Calculations on a (0 1 0) slab of MoPt2-type VPt$_2$ (film thickness 5.7 Å) with revPBE yield a density of states within about 0.2 eV of the Fermi energy of 1.466 states/eV per atom.

Calculations on Cu3Au-type TiZn$_3$ with DFT (PBEsol) yield a density of states within about 0.2 eV of the Fermi energy of 0.765 states/eV per atom and a mean Fermi speed of 3.670 10⁵ m/s.

Calculations on the (100) surface of AgCuAl (space group C2/m) (6.6 Å film) with DFT (PBEsol) yield a density of states within about 0.2 eV of the Fermi energy of 0.309 states/eV per atom.

Calculations on a (11$\bar{2}$0) slab of HfTiVN$_3$ (space group P3m1, no. 156) (film thickness 6.1 Å) with DFT (PBE) (remark: doubtful) yield a density of states within about 0.2 eV of the Fermi energy of 0.539 states/eV per atom.

Calculations on a free-standing 2D crystal of YCBr (space group C2/m, no. 12) (number of layers: 1) with vdW-DF-cx yield a density of states within about 0.2 eV of the Fermi energy of 0.263 states/eV per atom.

Calculations on a (0 0 1) slab of rock-salt ZrN (space group Fm$\bar{3}$m, no. 225) (film thickness 4.6 Å) with DFT (LDA) yield a density of states within about 0.2 eV of the Fermi energy of 0.494 states/eV per atom.

With DFT (PBEsol), we obtain for a (0 0 1) slab of fcc Au (film thickness 8.3 Å) a density of states within about 0.2 eV of the Fermi energy of 0.320 states/eV per atom.

With DFT (PBE), we obtain for Ni$_2$GeSi (space group Pmc2$_1$, no. 26) a density of states within about 0.2 eV of the Fermi energy of 0.303 states/eV per atom, a modulus of rigidity (Hill average) of 69.42 GPa and a VRH-averaged elastic modulus E of 180.2 GPa.